Crystal & Symmetry & Case & Method & Mean atomic volume [Å³/atom] \\
\hline
Ag4Al & Immm, no. 71 & at 5 GPa & WC & 15.8 \\
ordered Al0.5InGa0.5O3 & P-6m2, no. 187 & - & vdW-DF3-opt1 & 11.3 \\